Simulation summary

orthorhombic GaAlN2(100) surface (Pca2_1), film 8.2 angstroms in thickness / LDA / CBM depth below vacuum 3.80 eV